Computed values

With PBEsol, we obtain for Re2Ag (Fmmm) an atomic volume of 15.5 Å^3/atom.
With MACE-MPA-0 (machine-learned potential), we obtain for In₂Ir₃Sc₂ (R3m, rhombohedral) an atomic volume of 18.8 Å^3/atom.
Calculations on CoRuSrO₆ (P312, trigonal) with HSE06 yield a magnetic moment per atom of 0.11 Bohr magnetons per atom.
With optB86b-vdW, we obtain for YbSe (Pm-3m, cubic) (lattice parameters set to PuSe values) (remark: without LO-TO splitting) a highest optical phonon frequency at Γ of 90 cm^-1.
Calculations on Cd4S2SeTe (P-4m2) with PBEsol yield an elastic-constant Debye temperature TD of 189.8 K.
Calculations on PbAg2GeS3Se (P21) with TPSS (remark: doubtful) yield an average electron effective mass of 0.57 m₀.
With MACE-MPA-0 (machine-learned potential), we obtain for HfRhPb (Pnma) (+0.75% uniaxial strain along [100]) an atomic volume of 20.8 Å^3/atom.
Calculations on CuBa₂O₃ (Immm, orthorhombic) (+3.6% (001) biaxial strain, out-of-plane dimension fixed) with LDA yield a calculated Eg of 0.00 eV.
Calculations on BiPb2TaO6 (I4/m) with PBEsol yield a crystallographic density Dx of 10.10 g/cm3, a mean nearest-neighbour distance of 2.144 Å, a cell length a of 5.873 Å, a c lattice constant of 8.587 Å and a mean distance between the bismuth site and the 6 closest atoms of 2.328 Å.
Calculations on GaHgTe₂ (I4/mcm, tetragonal) with PBEsol yield an atomic volume of 26.9 Å^3/atom.
With LDA, we obtain for In₂Al₆As₇Bi (P3m1, trigonal) (remark: doubtful: it includes the strain energy of another functional's geometry) an E_form of -0.30 eV atom⁻¹.
With rVV10, we obtain for C₃H₈ClNO₄ (P2₁/c, monoclinic) (under an applied pressure of 3 GPa) (remark: doubtful: two programs disagree under rVV10) a hole effective mass (harmonic mean over directions) of 4.467 m₀.
With PBEsol, we obtain for Ni₅Pr (P6/mmm, hexagonal) (biaxial ε∥ = +2.4%, (0001) plane) a cell length a of 4.902 Å, a c lattice constant of 3.873 Å, a crystallographic density Dx of 8.950 g/cm3, a mean nearest-neighbour distance of 2.470 Å, a minimum first-shell distance around Pr of 2.830 Å and a maximum first-shell Pr–neighbour separation r_max of 3.124 Å. As measured, unstrained Ni5Pr (CaCu5 type, P6/mmm) has a density of 8.55 g/cm³ (X-ray density from lattice constants). As measured, unstrained Ni5Pr (D2d, P6/mmm) has a = 4.968, c = 3.973 Å.
With HSE06+BSE, we obtain for C₁₀H₁₆O₅ (P1, triclinic) a lowest direct exciton binding energy of 1.686 eV, a lowest bright exciton energy of 5.928 eV and a BSE refractive index at 589 nm of 1.667.
Calculations on Ag₅Co₆Ta (Cmmm, orthorhombic) with PET-OMat-S (machine-learned potential) yield an atomic volume of 14.3 Å^3/atom.
With vdW-DF, we obtain for YMnCuP2 (I-4m2) (remark: not the ground state) a magnetic moment per atom of 0.36 Bohr magnetons per atom.